Calculated properties

crystal	space group	system	functional	result
SrV3O7	Pmmn	Cl substituting for O (2-fold site), 3.57% Cl	r²SCAN	total magnetic moment per cell 13 Bohr magnetons; maximum local spin moment 1.595 Bohr magnetons
Hf1 Ni1 Pt1 Zn1	I-4m2	(100) facet, slab thickness = 7.9 Å	r²SCAN	avg. NN distance rNN 2.636 Å; slab thickness between the outermost nuclei 6.335 Å; smallest interatomic separation 2.544 Å
anti-Ruddlesden-Popper Na₄OI₂	-	(100) facet, slab thickness = 4.6 Å	HSE	electron affinity (EA) 1.92 eV
Hf1 Rh3 Zr2	-	(001) slab, thickness ≈ 15 Å, indices referred to the ordered cell	HSE	computed energy gap 0.00 eV